Q: What does r2SCAN+U give for CoAg7F12 (P-1)?
A: The field gradient Vzz (Co) is 19.3 ×10²¹ V/m², the field gradient's asymmetry (Co) is 0.36, the quadrupole coupling size (Co) is 196 MHz and the highest NQR line (Co) is 41.5 MHz.

Q: What does r2SCAN+U give for ZnGaVO4 (C2/m)?
A: The field gradient Vzz (Zn) is 1.27 ×10²¹ V/m², the field gradient's asymmetry (Zn) is 0.48, the quadrupole coupling size (Zn) is 3.76 MHz, the highest NQR line (Zn) is 1.08 MHz, the field gradient Vzz (V) is -8.41 ×10²¹ V/m² and the field gradient's asymmetry (V) is 0.37.

Task: estimate the r2SCAN meta-GGA result for Sc2CrFeSi2C (Cm).
Answer: field gradient Vzz (C) -2.74 ×10²¹ V/m² and field gradient's asymmetry (C) 0.50

Q: What does r2SCAN meta-GGA give for PtHf2P (P21/m)?
A: The field gradient Vzz (P) is 2.45 ×10²¹ V/m² and the field gradient's asymmetry (P) is 0.88.

Task: estimate the r2SCAN meta-GGA result for PrRuSi2 (P21/m).
Answer: field gradient Vzz (Ru) -3.16 ×10²¹ V/m², field gradient's asymmetry (Ru) 0.18, quadrupole coupling size (Ru) 35.1 MHz and highest NQR line (Ru) 10.5 MHz

Task: estimate the r2SCAN meta-GGA result for ScLaO2Te (Cmcm).
Answer: field gradient Vzz (La) 6.84 ×10²¹ V/m², field gradient's asymmetry (La) 0.29, quadrupole coupling size (La) 34.1 MHz, highest NQR line (La) 7.24 MHz, field gradient Vzz (Sc) 7.26 ×10²¹ V/m² and field gradient's asymmetry (Sc) 0.15

Q: What does r2SCAN+U+rVV10 give for TiRbBr3 (P-1)?
A: The field gradient Vzz (Rb) is 1.38 ×10²¹ V/m², the field gradient's asymmetry (Rb) is 0.50, the quadrupole coupling size (Rb) is 4.45 MHz and the highest NQR line (Rb) is 2.32 MHz.

Q: What does r2SCAN meta-GGA give for Al12AuSc4 (Im-3m)?
A: The field gradient Vzz (Sc) is 3.09 ×10²¹ V/m², the field gradient's asymmetry (Sc) is 0.00, the quadrupole coupling size (Sc) is 16.4 MHz, the highest NQR line (Sc) is 3.52 MHz and the field gradient Vzz (Au) is 0.00 ×10²¹ V/m².